Computed values

Compound; Symmetry; Case; Theory; Remark; Result
gas-phase dissociative electron attachment e⁻ + ZnEt2(thf) → ZnEt(thf)⁻ (as loosely held pieces) + C2H5; -; thf: tetrahydrofuran; r²SCAN-D4//ωB97X-D3(BJ); not checked against measurements; thermochemical threshold Eth(0 K) 1.94 eV
the gas-phase reaction GaMe2(GeH3) → GaMe2 + GeH3; -; -; a collision-limit estimate on CCSD(T)//PBE0-D3(BJ); not checked against measurements; "maximum possible log10 k∞ at 200 °C, k∞ in s⁻¹ -14.9; maximum possible log10 k∞ at 300 °C, k∞ in s⁻¹ -9.4; maximum possible log10 k∞ at 400 °C, k∞ in s⁻¹ -5.5"
amorphous In-Ga-Zn oxide (In:Ga:Zn = 2:1:3); -; "O atom (bonded to 2 In and 2 Zn; 3.69 Å from the defect) at interstitial H (charge -1; as a hydroxyl; nearest metals Zn at 2.4 Å, Zn at 2.6 Å, In at 2.7 Å, In at 2.7 Å and Zn at 2.8 Å)"; HSE06 on r²SCAN geometries; "such values missed their lab check; a learned potential made the glass; it may ionize in a larger cell; metals trap two of the electrons, and in HSE06 such forms are almost never as stable as charge +1; includes a lasting rearrangement of the glass"; ¹⁷O quadrupolar coupling constant C_Q 3.50 MHz
alpha-Si3N4; P31c; Ir on Si's site, on the 6c site with 4 N neighbours at a mean 1.74 Å, with the pure elements as reservoirs; HSE06; "an unsure finite-size correction; a hybrid suits this metal reservoir poorly; not checked against measurements"; defect formation energy ΔHD,q (q = -5, EF = EV) 29.56 eV